Relaxed structures from a DFT study of these cases:
- bulk wurtzite Al0.67Sc0.33N; ordered alloy with zigzag chains of the rarer cation, stress-free
- bulk hcp Ru; stress-free
- a shorted capacitor of wurtzite Al0.67Sc0.33N (0001) between Ru(0001) electrodes; 10 cation planes thick, ordered alloy with zigzag chains of the rarer cation, hcp Ru strained to fit the film, abrupt single-domain model

They can include metastable forms, forms that only their symmetry keeps from distorting, and reference structures, such as a clean host or a free molecule. Many lattices were held, and may come from another functional. Learned potentials proposed many of the starting structures, and made any amorphous part.

A periodic stack of film and electrode (60 Al, 90 N, 78 Ru and 30 Sc atoms), relaxed in r2SCAN+rVV10 with its third lattice vector free:
258
Lattice="0 9.8101 0 -8.4546 4.9051 0 -1.8397 4.449 37.9838" pbc="T T T"
Al -8.429 11.449 0.031
Al -5.672 13.063 0.014
N -2.706 1.826 1.81
N -5.519 6.67 1.792
N -8.321 7.923 1.807
N -2.766 8 1.836
N -8.374 11.568 1.912
N -5.55 12.937 1.895
N -2.934 4.906 2.045
N -5.792 9.789 2.088
N -0.205 9.772 2.082
Sc -0.836 4.846 2.344
Sc -6.553 4.899 2.34
Sc -3.688 9.823 2.327
Al -0.958 1.655 2.474
Al -3.764 3.24 2.461
Al -3.772 6.56 2.468
Al -6.565 8.087 2.459
Al -0.988 8.086 2.476
Al -6.59 11.483 2.485
N -1.036 1.767 4.341
N -3.838 3.115 4.338
N -3.862 6.664 4.338
N -6.667 7.986 4.329
N -1.054 7.99 4.35
N -6.661 11.574 4.359
N -6.448 4.885 4.51
N -0.778 4.869 4.51
N -3.608 9.799 4.5
Sc -2.866 4.891 4.847
Sc -5.7 9.783 4.828
Sc -8.537 14.684 4.84
Al -8.439 8.1 4.95
Al -2.826 8.113 4.945
Al -8.446 11.46 4.937
Al -2.812 11.475 4.947
Al -5.623 13.024 4.936
Al -5.634 6.551 4.95
N -5.556 6.657 6.825
N -8.367 8.002 6.824
N -2.748 8.012 6.823
N -8.376 11.567 6.819
N -2.737 11.572 6.823
N -5.552 12.92 6.819
N -2.958 4.887 7.01
N -5.785 9.786 7.003
N -8.612 14.69 7.006
Sc -6.525 4.881 7.343
Sc -0.872 4.88 7.349
Sc -3.701 9.793 7.348
Al -0.958 1.657 7.426
Al -3.775 3.208 7.425
Al -3.777 6.563 7.428
Al -6.59 8.106 7.427
Al -0.965 8.104 7.421
Al -6.593 11.47 7.415
N -1.035 1.76 9.306
N -3.852 3.104 9.305
N -3.854 6.665 9.307
N -6.67 8.006 9.307
N -1.038 8.003 9.302
N -6.672 11.573 9.299
N -6.441 4.884 9.503
N -0.798 4.882 9.505
N -3.62 9.79 9.506
Sc -2.89 4.884 9.826
Sc -5.713 9.791 9.824
Sc -8.532 14.691 9.825
Al -5.631 6.565 9.915
Al -8.447 8.104 9.916
Al -2.813 8.105 9.915
Al -8.447 11.472 9.913
Al -2.812 11.473 9.916
Al -5.631 13.012 9.912
N -5.552 6.667 11.794
N -8.371 8.004 11.794
N -2.734 8.006 11.794
N -8.371 11.573 11.792
N -2.734 11.574 11.794
N -5.552 12.911 11.792
N -2.968 4.884 11.983
N -5.79 9.79 11.978
N -8.607 14.693 11.981
Sc -6.517 4.884 12.306
Sc -0.878 4.883 12.307
Sc -3.7 9.79 12.303
Al -0.957 1.658 12.4
Al -3.775 6.564 12.399
Al -6.593 8.109 12.398
Al -0.957 8.109 12.4
Al -6.594 11.47 12.398
Al -3.775 13.015 12.4
N -3.849 6.665 14.277
N -6.667 8.01 14.275
N -1.031 8.009 14.278
N -6.668 11.569 14.275
N -1.03 11.568 14.278
N -3.849 12.915 14.278
N -0.801 4.882 14.47
N -3.622 9.79 14.461
N -6.436 14.696 14.469
Sc -2.889 4.886 14.803
Sc -5.708 9.789 14.803
Sc -8.524 14.694 14.805
Al -5.628 6.569 14.88
Al -8.443 8.105 14.881
Al -2.812 8.111 14.878
Al -8.446 11.47 14.879
Al -2.81 11.468 14.878
Al -5.629 13.012 14.878
N -5.552 6.674 16.756
N -8.364 8.003 16.758
N -2.735 8.013 16.753
N -8.369 11.57 16.754
N -2.731 11.568 16.753
N -5.552 12.908 16.753
N -2.968 4.887 16.975
N -5.789 9.788 16.97
N -8.598 14.694 16.975
Sc -0.863 4.88 17.276
Sc -3.694 9.791 17.289
Sc -6.495 14.697 17.277
Al -3.779 6.582 17.368
Al -6.594 8.102 17.384
Al -0.961 8.098 17.364
Al -6.596 11.476 17.37
Al -0.959 11.479 17.37
Al -3.778 13.001 17.362
N -3.862 6.693 19.245
N -1.047 7.987 19.238
N -6.678 11.584 19.247
N -1.04 11.587 19.249
N -3.859 12.892 19.234
N -6.674 7.998 19.27
N -9.232 9.777 19.433
N -3.621 9.796 19.442
N -6.403 14.702 19.435
Sc -2.891 4.885 19.681
Sc -8.516 14.689 19.691
Sc -5.717 9.797 19.755
Al -5.62 6.57 19.878
Al -8.448 8.102 19.879
Al -2.814 8.118 19.865
Al -8.454 11.465 19.86
Al -2.813 11.472 19.864
Al -5.623 13.013 19.857
N -2.746 8.027 21.748
N -8.394 11.56 21.742
N -5.554 12.898 21.741
N -2.996 4.886 21.773
N -5.547 6.681 21.792
N -8.376 7.991 21.795
N -2.738 11.582 21.75
N -8.6 14.69 21.776
N -5.828 9.795 21.901
Al -3.742 6.539 22.347
Sc -9.406 9.783 22.268
Sc -3.736 9.811 22.298
Al -9.399 13.053 22.334
Sc -6.541 14.68 22.267
Al -6.59 8.133 22.386
Al -6.615 11.459 22.374
Al -3.764 13.055 22.356
Al -9.398 16.311 22.351
Ru -5.451 7.016 24.79
Ru -8.108 7.794 24.795
Ru -6.1 9.718 24.752
Ru -2.247 3.632 24.881
Ru -2.856 6.288 24.888
Ru -3.486 8.927 24.911
Ru -8.737 10.475 24.903
Ru -1.572 10.812 24.895
Ru -4.169 11.614 24.885
Ru -6.781 12.342 24.89
Ru -9.378 13.082 24.937
Ru -4.795 14.194 24.878
Ru -7.446 14.946 24.901
Ru -3.301 4.783 26.942
Ru -3.963 7.4 26.941
Ru -6.555 8.177 26.86
Ru -9.146 8.939 26.92
Ru -4.607 10.042 26.919
Ru -7.188 10.817 26.934
Ru -2.652 11.941 26.941
Ru -5.26 12.703 26.944
Ru -5.925 15.352 26.919
Ru -8.515 16.112 26.945
Ru -1.345 6.669 26.993
Ru -2.002 9.302 26.999
Ru -7.862 13.464 27.001
Ru -5.483 7.06 29.033
Ru -8.065 7.815 29.033
Ru -6.124 9.682 29.035
Ru -4.17 11.574 29.043
Ru -2.214 13.47 29.044
Ru -4.825 14.226 29.041
Ru -2.874 6.299 29.058
Ru -3.525 8.932 29.057
Ru -8.717 10.448 29.054
Ru -1.566 10.832 29.065
Ru -6.767 12.327 29.056
Ru -9.375 13.092 29.078
Ru -7.429 14.989 29.059
Ru -3.299 4.774 31.203
Ru -3.969 7.423 31.2
Ru -6.571 8.159 31.203
Ru -9.149 8.92 31.209
Ru -2.016 9.325 31.221
Ru -4.602 10.06 31.199
Ru -7.215 10.804 31.196
Ru -9.808 11.576 31.213
Ru -2.641 11.955 31.213
Ru -5.244 12.715 31.189
Ru -7.876 13.471 31.214
Ru -5.911 15.341 31.201
Ru -8.512 16.107 31.223
Ru -2.864 6.305 33.307
Ru -5.478 7.032 33.336
Ru -3.531 8.938 33.344
Ru -6.129 9.663 33.284
Ru -8.74 10.447 33.332
Ru -4.144 11.606 33.295
Ru -6.773 12.343 33.264
Ru -9.408 13.106 33.344
Ru -4.814 14.225 33.314
Ru -7.429 14.979 33.349
Ru -8.065 7.794 33.363
Ru -2.186 13.471 33.367
Ru -10.027 15.733 33.376
Ru -4.673 10.18 35.291
Ru -7.142 10.828 35.253
Ru -5.287 12.697 35.278
Ru -7.913 13.351 35.323
Ru -3.276 14.673 35.332
Ru -3.95 7.369 35.359
Ru -6.448 8.114 35.382
Ru -9.013 8.981 35.446
Ru -9.806 11.604 35.413
Ru -2.679 12.031 35.407
Ru -5.872 15.256 35.4
Ru -8.506 16.088 35.432
Ru -2.127 9.338 35.463
N -5.707 11.129 37.115
N -2.922 6.24 37.164
N -8.501 12.419 37.22
N -5.738 7.642 37.376
N -2.909 12.376 37.443
N -8.501 16.045 37.492
N -8.401 9.322 37.671
N -2.534 9.311 37.682
N -5.481 14.288 37.664
Al -4.694 6.157 37.924
Sc -4.645 9.346 37.852
Al -7.502 10.967 37.913
Al -10.26 12.544 37.93
Sc -2.006 14.209 37.892
Sc -7.564 14.265 37.891
Al -4.688 12.573 37.95
